Computed values

r²SCAN gives chalcopyrite zinc tin nitride (-1% uniaxial strain parallel to [001]) an energy relative to the unstrained cell of 0.619 meV/atom and a uniaxial stress, positive in tension of -1.109 GPa.

GGA-PBEsol predicts that Hg5Se2Te3 (R3m, rhombohedral) (+1.5% uniaxial strain parallel to [1-100]) has an energy relative to the unstrained cell of 0.736 meV/atom and a uniaxial stress, positive in tension of 0.544 GPa.

GGA-PBEsol predicts that TiGeO4 (Cmmm, orthorhombic) (+1.5% strain along the [001] axis, no transverse cell relaxation) has an energy relative to the unstrained cell of 3.252 meV/atom and a uniaxial stress, positive in tension of 7.450 GPa.

GFN1-xTB (tight binding) predicts that Ti3C2N (P-3m1, trigonal) (+2.4% strain along the [1-100] axis, no transverse cell relaxation) has an energy relative to the unstrained cell of 7.409 meV/atom and a uniaxial stress, positive in tension of 9.557 GPa.

Stillinger-Weber (force field) predicts that elemental silicon (Si) (Ia-3, cubic) (+2.4% uniaxial strain parallel to [111]) has an energy relative to the unstrained cell of -1.416 meV/atom and a uniaxial stress, positive in tension of -0.511 GPa.

r²SCAN predicts that alpha-quartz germanium(IV) oxide (+1.6% uniaxial strain parallel to [1-100]) has an energy relative to the unstrained cell of 0.540 meV/atom and a uniaxial stress, positive in tension of 0.802 GPa.

PET-OMat-S (machine-learned potential) predicts that LiScC (F-43m) (+1% uniaxial strain along [111]) has an energy relative to the unstrained cell of 0.387 meV/atom and a uniaxial stress, positive in tension of 1.054 GPa.

r²SCAN gives SnGe12Si3 (P3m1, trigonal) (-1.5% isotropic strain within the (0001) plane) an energy relative to the unstrained cell of 5.642 meV/atom and a mean in-plane stress, positive in tension of -2.671 GPa.

r²SCAN gives ceria (CeO2) (Fm-3m) (-2.4% biaxial strain in the (001) plane, other dimensions held) an energy relative to the unstrained cell of 25.59 meV/atom and a mean in-plane stress, positive in tension of -12.55 GPa.

SevenNet-l3i5+D3(BJ) (machine-learned potential) predicts that Sb2Se2Te (R3m, rhombohedral) (+2.4% uniaxial strain parallel to [1-100]) has an energy relative to the unstrained cell of 1.709 meV/atom and a uniaxial stress, positive in tension of 0.834 GPa.

Stillinger-Weber (force field) predicts that Hg3Cd3Se2Te4 (Cm, monoclinic) (-1.2% uniaxial strain parallel to [010]) has an energy relative to the unstrained cell of 0.731 meV/atom and a uniaxial stress, positive in tension of -0.618 GPa.

SCAN gives SnSi3 (P-4m2, tetragonal) (-3% uniaxial strain parallel to [100]) an energy relative to the unstrained cell of 9.623 meV/atom and a uniaxial stress, positive in tension of -4.441 GPa.